Calculations on Sn(NH3)2Br2 (Fmm2) with r2SCAN+rVV10 yield an E_f of -0.6 eV per atom.
With DFT-PBEsol, we obtain for BaRh2Al2 (I4/mmm) a density of 6.78 g/cc and a N(E_F) of 0.52 per eV per atom.